Calculated properties

BaPt2In (space group #166) by HSEsol+SOC -> theoretical energy band gap 0.00 eV
BaCu2HfS4 (space group #23), on the lattice of BaCu2HfSe4 by DD-r2SCANH -> theoretical energy band gap 3.12 eV